Computed values

Ag diffusion along the Σ9 (221)[1-10] symmetric tilt grain boundary in fcc Rh
functional: PBEsol
remark: the same calculation in r2SCAN missed its lab check
vacancy-mediated migration barrier of substitutional Ag on Rh sites along [1-10], as an Ag–vacancy pair: 1.67 eV
vacancy-mediated migration barrier of substitutional Ag on Rh sites along [11-4], as an Ag–vacancy pair: 1.96 eV
silver interstitial or interstitialcy migration barrier in the [1-10] direction: 1.32 eV
silver interstitial or interstitialcy migration barrier in the [11-4] direction: 1.61 eV